Computed values

With PET-MAD-S 1.6 (machine-learned potential), we obtain for neutral P_C in Ta₄InC₂P in P6̄m2, no. 187 (pure-element reservoirs, 32-atom supercell) a formation energy of 1.3 eV. With HSE06 hybrid DFT, we obtain for neutral V_Zr (site 3 of 3) in Zr₅C₃Sn₂ in P1̄, no. 2 (pure-element reservoirs, 30-atom supercell) (remark: doubtful: it includes the strain energy of another functional's geometry) a formation energy of 5.3 eV. Calculations on the (100) face of CsCNSe in Pnma, no. 62 (slab thickness = 4.0 Å) with HSEsol yield a computed band gap of 4.8 eV. Calculations on Re_Si (site 2 of 2) in coesite (SiO₂) in C2/c, no. 15 (1 in every 8 substituted) with DFT (PBEsol) (remark: doubtful: the cell isn't fully relaxed) yield a net spin moment of the cell of 1 μB and a largest spin moment on one atom of 0.478 μB. With r2SCAN meta-GGA, we obtain for Ir2Co in C2/m a lattice constant a of 9.696 Å, a lattice constant b of 2.692 Å, a lattice constant c of 6.293 Å, a density of 18.50 g/cm³, a mean distance to the nearest neighbour of 2.587 Å and a β of the conventional cell of 104.3 °. With sX-LDA, we obtain for neutral V_Fe in K₂FeGeTe₄ in I4̄2m, no. 121 (periodic cell with 32 atoms) a net spin moment of the cell of 14 μB and a largest spin moment on one atom of 4.326 μB. With DFT (PBEsol), we obtain for Mn_Zr in Zr₄Co₇Ge₆ in Im3̄m, no. 229 (12.5% Mn doping) a density of states within about 0.4 eV of the Fermi level of 0.539 states/eV per atom, a spin polarisation near the Fermi level of 4.14 %, a net spin moment of the cell of 4.231 μB and a largest spin moment on one atom of 3.549 μB. With r²SCAN+SOC, we obtain for Ti_Nb in TaNb₂W₄Mo in Pmmm, no. 47 (1 in every 8 substituted) (remark: doubtful: it includes the strain energy of another functional's geometry) a substitution energy of 0.1 eV. Calculations on Ba_Fr (next to 3 Cl and 3 H) in Fr₃HCl₂ in P3̄m1, no. 164 (1 in every 12 substituted) with r2SCAN meta-GGA (remark: doubtful: the cell, or its vacuum, may be too small for this result) yield a substitution energy of 0.1 eV. With r²SCAN+rVV10, we obtain for the (110) face of Rb₂PdF₃Br in Amm2, no. 38 (slab thickness = 3.6 Å) (remark: doubtful: it includes the strain energy of another functional's geometry) a surface energy of 0.3 J/m². Calculations on the (111) surface of Cu2P in Fm-3m (12.5 Å film) with DFT (PBEsol) yield a density of states within about 0.2 eV of the Fermi level of 0.442 states/eV per atom. With DFT (PBEsol), we obtain for GaAl₃As₂PBi in Cm, no. 8 a shear modulus (Hill average) of 35.14 GPa, a Young's modulus (Hill average) of 89.33 GPa, a highest zone-centre vibration of the computed cell of 378.0 cm⁻¹, an energy of mixing from GaAl3P3Bi and GaAl3As3Bi in the R3m structure of 2.363 meV/atom, a Poisson's ratio (Hill average) of 0.271 and a longitudinal speed of sound in a polycrystal of 4.907 km/s.